Computed values

argutite (germanium dioxide), (V_Ge–V_O) defect complex, ground-state structure at each charge state q / DFT-HSE06 (remark: not checked against measurements) / V_rel (q = -1, EF = VBM) 5.9 Å³ / ΔV_rel (q = -1, EF = EC) -2.6 Å³
Mn at the fcc Cu Σ19(331)[1-10] symmetric tilt grain boundary, area per solute atom of 1.11 nm² / DFT-r2SCAN (remark: not checked against measurements) / solute energy at the most stable free-surface site on either side of the fracture, relative to substitutional solution in bulk Cu (negative = segregates) -0.17 eV
polar orthorhombic (Pca21) HfO2, clamped to the polar phase's (101) plane at -1% biaxial strain, in its own lowest orientation / r2SCAN+rVV10 / effective CN of Hf 6.8 / mean bond length of hafnium atoms 2.125 angstrom / effective CN of O 3.4 / mean bond length of oxygen atoms 2.123 angstrom
an adlayer of Cp on Si-terminated IrSi(011) (axes b < a < c), 1.57 nm² cell / rev-vdW-DF2 / WF at 0.6 per nm² 4.70 eV / mean Bader charge per adsorbate at 0.6 per nm² -1.14 e / WF at 1.3 per nm² 4.55 eV / mean Bader charge per adsorbate at 1.3 per nm² -1.17 e / WF at 1.9 per nm² 4.43 eV / mean Bader charge per adsorbate at 1.9 per nm² -1.19 e
gold (#225), isolated 1.17 nm thick (110) slab, 8 ML thick / DFT-r2SCAN (remark: not checked against measurements) / energy per atom relative to the bulk crystal at 0 K 0.203 eV/atom / energy relative to bulk, normalised to the nominal surface area (T = 0 K) 1.08 J/m2
NO adsorbed on Al-terminated RuAl(100) / r2SCAN+rVV10//rev-vdW-DF2 (remark: the same calculation in rev-vdW-DF2 missed its lab check on binding energies) / Gibbs adsorption energy within the harmonic approximation at 200 °C and 10 Pa -1.94 eV / Gibbs adsorption energy within the harmonic approximation at 300 °C and 10 Pa -1.68 eV / Gibbs adsorption energy within the harmonic approximation at 400 °C and 10 Pa -1.42 eV
gas-phase reaction Cr(CO)5(PMe3) → Cr(CO)5 + PMe3 / ωB97M(2)//PBE0-D3(BJ) (remark: this method missed its lab check) / BDE at 298 K 228.9 kJ/mol
V_Mo on the bcc Mo(321) surface, unreconstructed surface / RPBE + transition-state theory with r2SCAN vibrations (remark: the same calculation in r2SCAN missed its lab check on pure metals' adatoms) / log10 of the surface-defect hopping diffusivity in cm²/s at 300 °C, parallel to [-111] -10.5 / base-10 logarithm of the surface mass-transport coefficient δD in cm³ s⁻¹ in the [-111] direction at 100 °C -29.7 / base-10 logarithm of the surface mass-transport coefficient δD in cm³ s⁻¹ in the [-111] direction at 300 °C -22.6 / base-10 logarithm of the surface mass-transport coefficient δD in cm³ s⁻¹ in the [-111] direction at 400 °C -20.7
the reaction RhCl(CO)2* → Rh(CO)2* + Cl* on Rh(111) precovered with 6.0 Cl per nm², 1.01 nm² cell / harmonic transition-state theory on optB88-vdW//rev-vdW-DF2 (remark: the same calculation in rev-vdW-DF2 missed its lab check on clean surfaces' barriers; an adsorbed state may be short-lived; no saddle, and the path may rise further; may be too fast, as any rise to the separated fragments isn't counted) / log₁₀ of the forward rate constant kf (s⁻¹) at 200 °C -10.0 / log₁₀ of the forward rate constant kf (s⁻¹) at 300 °C -6.1 / log₁₀ of the forward rate constant kf (s⁻¹) at 400 °C -3.3
SOBr2⁻(g) → SOBr⁻(g) + Br(g) / ωB97M-V//ωB97X-D3(BJ) (remark: not checked against measurements; a ground state's spin is unsure) / ΔE_diss(0 K) 2.15 eV
one Ti atom on free-standing pristine monolayer 1T-TiS2, at the transition state for passing through / r2SCAN+rVV10 / E_def(sheet) 4.27 eV
interstitial O near the a-HfO2/a-InGaZn4O7 interface, 1.2 Å inside a-HfO2 from interface 1, coordinated by 2 O (q = +2) or by 2 Hf and 1 Zn (q = -2) / HISS (remark: one site in one model; the glass itself may hold the carrier; includes a wider rearrangement of the stack; the defect moves or rebonds away from this site; the same calculation in HSE06 missed its lab check) / Fermi level above the amorphous InGaZn4O7 VBM at which charge states 0 and -2 have equal formation energy 2.54 eV